Q: What does PET-OMat-S (machine-learned potential) give for a full-Heusler SnRh2Mn(110) slab (film thickness 4.4 Å)?
A: The surface energy σ is 1.41 J/m2.